First-principles data

Q: What does DFT-HSE06 give for wurtzite GaN with Sc on 8.33% of the cation sites (stress-free, one quasi-random Ga44Sc4N48 cell) (remark: not checked against measurements)?
A: The thickness-extensional coupling factor squared, k_t² is 2.7 %.

Task: estimate the DFT (LDA) result for wurtzite GaN with In on 33.3% of the cation sites ((0001) film at +3% biaxial strain, one quasi-random Ga32In16N48 cell) (remark: not checked against measurements).
Answer: thickness-extensional coupling factor squared, k_t² 5.9 %

Task: estimate the DFT-PBEsol result for wurtzite-type AlN with lutetium substituted on 8.33% of the cation sites ((0001) film, +2% biaxial strain, one Al44Lu4N48 SQS) (remark: the same calculation in r2SCAN+rVV10 missed its lab check).
Answer: thickness-extensional coupling factor squared, k_t² 16.9 %

Q: What does DFT-r2SCAN give for wurtzite ZnO with 4.17% of the anions replaced by S (Zn48O46S2 supercell, zero stress) (remark: not checked against measurements)?
A: The thickness-extensional coupling factor squared, k_t² is 7.4 %.

Task: estimate the r2SCAN+rVV10 result for wz-ZnO:Li,B with 16.7% Li and 16.7% B as percentages of all cation sites (zero stress, one Zn32Li8B8O48 special quasirandom structure (SQS)) (remark: not checked against measurements).
Answer: thickness-extensional coupling factor squared, k_t² 12.2 %

Task: estimate the DFT (LDA) result for wz-Al0.67Sc0.33N:Ca,Si with 8.33% Ca and 8.33% Si as percentages of all cation sites (zero stress, one Al24Sc16Si4Ca4N48 special quasirandom structure (SQS)) (remark: the same calculation in r2SCAN+rVV10 missed its lab check).
Answer: thickness-extensional coupling factor squared, k_t² 28.0 %

Task: estimate the DFT-r2SCAN result for wurtzite ZnO with Cd on 25% of the cation sites ((0001) film at -1% biaxial strain, one quasi-random Zn36Cd12O48 cell) (remark: not checked against measurements).
Answer: thickness-extensional coupling factor squared, k_t² 7.7 %

Task: estimate the DFT-r2SCAN result for wurtzite-type AlN with dysprosium substituted on 25% of the cation sites (zero stress, one Al36Dy12N48 special quasirandom structure (SQS)) (remark: the same calculation in r2SCAN+rVV10 missed its lab check).
Answer: thickness-extensional coupling factor squared, k_t² 9.7 %

Q: What does DFT-HSE06 give for wurtzite Al0.75Sc0.25N with 2.08% of the anions replaced by As (zero stress, one Al36Sc12N47As special quasirandom structure (SQS)) (remark: the same calculation in r2SCAN+rVV10 missed its lab check)?
A: The thickness-extensional coupling factor squared, k_t² is 14.7 %.

Q: What does DFT-r2SCAN give for wz-AlN:Zn,Ti with 8.33% Zn and 8.33% Ti as percentages of all cation sites ((0001) film, -2% biaxial strain, one Al40Zn4Ti4N48 SQS) (remark: the same calculation in r2SCAN+rVV10 missed its lab check)?
A: The thickness-extensional coupling factor squared, k_t² is 4.0 %.

Q: What does DFT-PBEsol give for wz-GaN:Mg,Mo with 12.5% Mg and 4.17% Mo as percentages of all cation sites (zero stress, one Ga40Mg6Mo2N48 special quasirandom structure (SQS)) (remark: not checked against measurements)?
A: The thickness-extensional coupling factor squared, k_t² is 2.5 %.

Q: What does DFT (LDA) give for wurtzite-type Al0.83Sc0.17N with lanthanum substituted on 16.7% of the cation sites (zero stress, one Al32Sc8La8N48 special quasirandom structure (SQS)) (remark: the same calculation in r2SCAN+rVV10 missed its lab check)?
A: The thickness-extensional coupling factor squared, k_t² is 15.3 %.

Q: What does DFT-HSE06 give for wurtzite Zn0.67Mg0.33O doped with La (8.33% of cation sites), charge-compensated by cation vacancies (4.17% of cation sites) (zero stress, one Zn26Mg16La4O48 special quasirandom structure (SQS)) (remark: not checked against measurements)?
A: The thickness-extensional coupling factor squared, k_t² is 8.9 %.

Task: estimate the DFT-PBEsol result for wurtzite-type Al0.67Sc0.33N with gallium substituted on 25% of the cation sites (zero stress, one Al20Sc16Ga12N48 special quasirandom structure (SQS)) (remark: the same calculation in r2SCAN+rVV10 missed its lab check).
Answer: thickness-extensional coupling factor squared, k_t² 17.2 %

Task: estimate the DFT-PBEsol result for wz-Al0.75Sc0.25N:Ca,Zr with 4.17% Ca and 4.17% Zr as percentages of all cation sites (zero stress, one Al32Sc12Zr2Ca2N48 special quasirandom structure (SQS)) (remark: the same calculation in r2SCAN+rVV10 missed its lab check).
Answer: thickness-extensional coupling factor squared, k_t² 19.5 %

Q: What does DFT-r2SCAN give for wurtzite-type AlN with gallium substituted on 16.7% of the cation sites (zero stress, one Al40Ga8N48 special quasirandom structure (SQS)) (remark: the same calculation in r2SCAN+rVV10 missed its lab check)?
A: The thickness-extensional coupling factor squared, k_t² is 4.9 %.